Computed values

Crystal & Symmetry & Case & Functional & Wave-like tunneling fraction of κL at 300 K from the Boltzmann transport equation with a machine learning potential [%] & Relative weight of the four-phonon channel in the scattering of phonons that carry heat, from MLIP-based Boltzmann transport at 300 K [%] & Λ50 at 300 K (phonon BTE, MLIP) [nm] & a-axis lattice thermal conductivity at 300 K (BTE, machine-learned potential) [W/mK] & Lattice contribution to the thermal conductivity along b at 300 K (Boltzmann transport, ML interatomic potential) [W/mK] & Phonon thermal conductivity along the c axis at 300 K from the BTE with an ML potential [W/mK] \\
\hline
PtLiAsO5 & P-1, No. 2 & temperature: 300 & Boltzmann equation in PET-MAD, on a structure that the potential relaxed and DFT didn't & 1.03 & 3.4 & 96.4 & 44.18 & 29.40 & 20.55 \\
ZnInAl3As4Se & R3m & temperature: 300 & Boltzmann equation in PET-MAD, on a structure that the potential relaxed and DFT didn't & 0.73 & 13.3 & 103.0 & 19.53 & 19.53 & 8.28 \\
SrZn2P2 & P-3m1 & temperature: 300 & Boltzmann equation in PET-MAD, on a structure that the potential relaxed and DFT didn't & 1.19 & 12.5 & 49.3 & 10.09 & 10.09 & 7.75 \\
scandium oxysulphide (Sc2O2S) & P-3m1, No. 164 & temperature: 300 & Boltzmann equation in PET-MAD, on a structure that the potential relaxed and DFT didn't & 1.46 & 6.1 & 21.1 & 15.76 & 15.76 & 11.06 \\
WSc6O12 & R-3, No. 148 & temperature: 300 & Boltzmann equation in PET-MAD, on a structure that the potential relaxed and DFT didn't & 25.62 & 9.7 & 4.4 & 2.61 & 2.61 & 2.36 \\
Mg2ZnO3 & Imm2 & temperature: 300 & Boltzmann equation in PET-MAD, on a structure that the potential relaxed and DFT didn't & 0.55 & 4.4 & 68.6 & 42.36 & 28.38 & 29.48 \\
Ta3ScLa3AgO14 & R-3m, No. 166 & temperature: 300 & Boltzmann equation in PET-MAD, on a structure that the potential relaxed and DFT didn't & 25.68 & 11.9 & 4.8 & 2.80 & 2.80 & 2.62 \\
Pt3Ca2O8 & C2/m, No. 12 & temperature: 300 & Boltzmann equation in PET-MAD, on a structure that the potential relaxed and DFT didn't & 1.06 & 4.5 & 58.8 & 8.85 & 17.33 & 18.37 \\
Al2BeS4 & I-42m, No. 121 & temperature: 300, grain: 20 & Boltzmann equation in PET-MAD, on a structure that the potential relaxed and DFT didn't & 0.37 & 4.3 & 138.5 & 28.10 & 28.10 & 28.87 \\
BiMg2CaN & P4/mmm, No. 123 & temperature: 300, grain: 50 & Boltzmann equation in PET-MAD, on a structure that the potential relaxed and DFT didn't & 3.29 & 10.4 & 14.4 & 5.81 & 5.81 & 4.36 \\
Li2HfTiIr2GeSi & P-4m2 & temperature: 300 & Boltzmann equation in PET-OMat, on a structure that the potential relaxed and DFT didn't & 0.79 & 4.2 & 54.2 & 11.81 & 11.81 & 11.39 \\
vacancy-ordered double perovskite cesium hexachlorostannate(IV) & - & temperature: 300 & Boltzmann equation in PET-MAD, on a structure that the potential relaxed and DFT didn't & 20.14 & 26.2 & 7.0 & 0.48 & 0.48 & 0.48 \\
GaRb2CsOS2 & P21/c, No. 14 & temperature: 300 & Boltzmann equation in PET-MAD, on a structure that the potential relaxed and DFT didn't & 33.75 & 11.1 & 11.7 & 0.51 & 0.43 & 0.55 \\
AlGa3N4 & I-42m, No. 121 & temperature: 300 & Boltzmann equation in PET-MAD, on a structure that the potential relaxed and DFT didn't & 0.12 & 2.7 & 365.6 & 121.76 & 121.76 & 115.30 \\
MgNiO2 & P4/mmm & temperature: 300 & Boltzmann equation in PET-OMat, on a structure that the potential relaxed and DFT didn't & 1.08 & 8.3 & 190.5 & 32.88 & 32.88 & 29.97 \\
Pt3ZnO7 & R-3, No. 148 & temperature: 300 & Boltzmann equation in PET-MAD, on a structure that the potential relaxed and DFT didn't & 1.00 & 5.0 & 298.3 & 67.63 & 67.63 & 10.41 \\